Simulation summary

formula & symmetry & theory & mean bond length at the Hf site for 10-fold coordination [Å] \\
\hline
ordered Hf$_{0.5}$Ti$_{0.5}$Si$_2$ & #12 & GGA-PBEsol & 2.727 \\
ordered Hf$_{0.25}$Zr$_{0.75}$GeSi & #21 & GGA-PBEsol & 2.838 \\